Simulation summary

Q: What does DFT-LDA give for the (010) orthorhombic Ag<sub>2</sub>CaGeF<sub>8</sub> surface in Cmmm (11.4 Å thick) (remark: doubtful: it includes the strain energy of another functional's geometry)?
A: The surface energy per unit area is 0.2 J/m².

Q: What does r2SCAN meta-GGA give for the (100) monoclinic indium(I) selenide surface in C2/m (9.1 Å thick) (remark: doubtful: it includes the strain energy of another functional's geometry)?
A: The surface energy per unit area is 0.3 J/m².

Task: estimate the r²SCAN+SOC result for the (111) surface of UIr3 in Pm-3m (9.2 Å film) (remark: doubtful: it includes the strain energy of another functional's geometry).
Answer: surface energy per unit area 2.2 J/m²

Q: What does PBEsol+D3(BJ) give for the (311) surface of Ag in Fm-3m (12.2 Å film) (remark: doubtful: it includes the strain energy of another functional's geometry)?
A: The surface energy per unit area is 1.8 J/m².
In the lab, Ag (Fm-3m) shows a mean surface energy of 1.14 J/m².

Task: estimate the DFT (PBEsol) result for the (11-20) hexagonal ScYCS surface in P6<sub>3</sub>mc (8.9 Å thick).
Answer: surface energy per unit area 1.7 J/m²

Task: estimate the r²SCAN+rVV10+SOC result for the Cs₂TaF₂Br₄(110) surface in C2/m, No. 12 (18.3-Å-thick slab).
Answer: surface energy per unit area 0.1 J/m²

Task: estimate the r2SCAN meta-GGA result for the (110) tetragonal PdMoHf<sub>4</sub> surface in P4/mmm (7.0 Å thick).
Answer: surface energy per unit area 1.9 J/m²

Task: estimate the DFT (PBEsol) result for the (110) surface of NbSeI in F-43m (9.4 Å film) (remark: doubtful: the reference from which the result counts may be unsound).
Answer: surface energy per unit area 0.8 J/m²